rev-vdW-DF2 predicts that IrPd2Al4 [Cmmm] has a ΔE$_f$ of -0.8 eV per atom.
MACE-MPA-0 (machine-learned potential) predicts that orthorhombic Zn$_2$HgTe$_3$ [I2$_1$2$_1$2$_1$] has a ΔE$_f$ of -0.3 eV per atom.